DFT results

We ran SevenNet-0 (machine-learned potential) on trigonal BaBiAsO6 in #149 and found that its lowest Γ-point phonon frequency excluding acoustic modes (imaginary reported as negative) is 87.56 cm^-1.
We ran r²SCAN on scheelite-type BaMoO4 (remark: doubtful) and found that its hole effective mass (harmonic mean over directions) is 3.233 mₑ.
When tetragonal Hf2TiGe2 in #127 is calculated with BEEF-vdW, the mean atomic volume is 18.1 Å³/atom.
We ran SevenNet-0 (machine-learned potential) on hexagonal RbPbBi in #186 and found that its mean atomic volume is 45.3 Å³/atom.
When monoclinic Ca4Mg2As2BiSb in #8 (+1% uniaxial strain parallel to [001]) is calculated with r²SCAN, the d_max from Bi to its first coordination shell is 3.306 Å.
We ran PBEsol+DMFT on MnFe2Si in Fm-3m (+3% biaxial strain in the (001) plane, other dimensions held) and found that its max. long-lived d moment (PM state) is 2.813 μB and its maximum instantaneous local moment of a d shell is 3.130 μB.
We ran rVV10 on monoclinic Ta4Se3S5 in #8 (Cm atomic arrangement with 50% mixed pairs) and found that its mean atomic volume is 21.6 Å³/atom.
We ran PET-OMAD-S (machine-learned potential) on tetragonal Cs2ScI5 in #123 and found that its bulk modulus B0 is 9 GPa.
We ran PET-MAD-S 1.6 (machine-learned potential) on orthorhombic Al2TiO5 in #58 (+3% (010) biaxial strain) and found that its strain energy is 17.88 meV per atom and its average in-plane stress (tensile positive) is 7.886 GPa.
We ran PET-OMat-S (machine-learned potential) on rhombohedral KTiTe2 in #160 and found that its lowest Γ-point phonon frequency excluding acoustic modes (imaginary reported as negative) is 86.78 cm^-1.
We ran r²SCAN on tetragonal Hf3Mn2Ag in #123 (external pressure of 5 GPa) and found that its mean atomic volume is 16.4 Å³/atom.
When rhombohedral In3GaAl3Sb7 in #160 is calculated with r²SCAN (remark: doubtful: the gap is so narrow that the bands may be inverted), the hole effective mass (harmonic mean over directions) is 0.101 mₑ.